Simulation summary

formula, space group, case, functional, remark, result
alpha-quartz SiO2, P3221, "interstitial C, charge -1, spin 1/2, about C1 symmetry, nucleus: O with 2 Si at 1.61 to 1.63 Å, 2.87 Å from the atom with the most spin, the lower in isotropic coupling's size of 2 such", r²SCAN on HSE06 geometries, in a test radical the isotropic part was over 25% off the all-electron value, a_iso(¹⁷O) -4.22 MHz; ¹⁷O dipolar hyperfine coupling T (A∥ = a_iso + 2T) -1.75 MHz
baddeleyite-type HfO₂, -, "P atom occupying an O lattice site, charge 0, spin 1/2, on the O site with 3 Hf at a mean 2.08 Å, about C1 symmetry, nucleus: O with 3 Hf at 2.06 to 2.15 Å, 3.12 Å from the atom with the most spin", DD-PBE0 on HSE06 geometries, this charge is never the stable one, a_iso(¹⁷O) -8.59 MHz; ¹⁷O dipolar hyperfine coupling T (A∥ = a_iso + 2T) -3.16 MHz; C_Q(¹⁷O) -0.78 MHz; net spin within the atom's Voronoi cell 0.028 electrons
sapphire (Al₂O₃), -, "N atom occupying an O lattice site, charge +2, spin 1/2, about C1 symmetry, nucleus: O with 4 Al at 1.88 to 2.08 Å, 2.52 Å from the atom with the most spin", PBEsol on HSE06 geometries, -, a_iso(¹⁷O) -4.64 MHz; ¹⁷O dipolar hyperfine coupling T (A∥ = a_iso + 2T) -8.98 MHz; C_Q(¹⁷O) 2.15 MHz; net spin within the atom's Voronoi cell 0.055 electrons
HfZrO₄, Pc, "La atom occupying a Hf lattice site, polar orthorhombic phase, Hf and Zr in alternate (001) planes, charge +1, spin 1, about C1 symmetry, nucleus: O with 1 Hf at 2.01 Å, 1 Zr at 2.15 Å, 1 O at 2.31 Å and 1 La at 2.49 Å, 2.31 Å from the atom with the most spin", r²SCAN on HSE06 geometries, "a lower, rearranged state exists; the defect's images may have set the spin's place; in a test radical the isotropic part was over 25% off the all-electron value", a_iso(¹⁷O) -28.6 MHz; ¹⁷O dipolar hyperfine coupling T (A∥ = a_iso + 2T) -27.6 MHz
InGaZnO4, P2/m, "Ga on Zn's site next to a vacancy of In, Ga and Zn ordered in rows, charge -1, spin 1/2, on the In site with 6 O at a mean 2.19 Å, about Cs symmetry, nucleus: O with 1 Zn at 2.02 Å and 2 In at 2.22 to 2.23 Å, with the most spin", PBEsol on HSE06 geometries, -, a_iso(¹⁷O) -20.7 MHz; ¹⁷O dipolar hyperfine coupling T (A∥ = a_iso + 2T) -82.4 MHz; C_Q(¹⁷O) -7.92 MHz; net spin within the atom's Voronoi cell 0.578 electrons
bixbyite In₂O₃, -, "Cr atom occupying an In lattice site, charge 0, spin 3/2, on the In site with 6 O at a mean 2.18 Å, about S6 symmetry, nucleus: O with 1 Cr at 2.05 Å and 3 In at 2.16 to 2.23 Å, 2.05 Å from the atom with the most spin, mean of 6 alike", HSE06, -, a_iso(¹⁷O) 2.48 MHz; ¹⁷O dipolar hyperfine coupling T (A∥ = a_iso + 2T) 1.17 MHz; C_Q(¹⁷O) 1.55 MHz; η_EFG 0.67; net spin within the atom's Voronoi cell 0.004 electrons; net s-electron spin within the atom's projector augmented-wave sphere -0.001 electrons
monoclinic ZrO₂, P2₁/c, "Cu atom occupying a Zr lattice site, charge 0, spin 1/2, about C1 symmetry, nucleus: O with 3 Zr at 2.08 to 2.18 Å and 1 O at 2.38 Å, 2.38 Å from the atom with the most spin", DD-PBE0 on HSE06 geometries, -, a_iso(¹⁷O) -32.0 MHz; ¹⁷O dipolar hyperfine coupling T (A∥ = a_iso + 2T) -30.0 MHz; C_Q(¹⁷O) -2.43 MHz; net spin within the atom's Voronoi cell 0.178 electrons
anatase TiO₂, I4₁/amd, "Cu atom occupying a Ti lattice site, charge 0, spin 3/2, about C2v symmetry, nucleus: O with 1 Cu at 2.02 Å and 2 Ti at 2.10 Å, 2.02 Å from the atom with the most spin", DD-PBE0 on HSE06 geometries, "a lower, rearranged state exists", a_iso(¹⁷O) -25.6 MHz; ¹⁷O dipolar hyperfine coupling T (A∥ = a_iso + 2T) -37.6 MHz; C_Q(¹⁷O) -12.3 MHz; net spin within the atom's Voronoi cell 0.976 electrons